Formula, Space group, Case, Method, Result
CuIn₂Si₂N₅, P2₁, -, r2SCAN meta-GGA, energy of formation -0.6 eV per atom
Pr₂B₄O₈ICl, P1̄, -, r²SCAN+rVV10, bulk modulus 79 GPa
Co₃Si(303̄1) surface, P6₃/mmc, -, r2SCAN meta-GGA, surface energy 2.0 J/m²
Ta2VBi, P42/mmc, -, r²SCAN+rVV10, volume 18 Å³ per atom
Gd3Sc5O12, Ia-3d, -, r2SCAN meta-GGA, volume 13 Å³ per atom
PbPaTe, I4/mmm, -, r²SCAN+rVV10, volume 29 Å³ per atom
V₃Zn₂N, P4₁32, -, r2SCAN meta-GGA, net moment 0.0 μB per atom
La2Pd12Si7, P-3, (10-11) surface, r2SCAN meta-GGA, work function 3.8 eV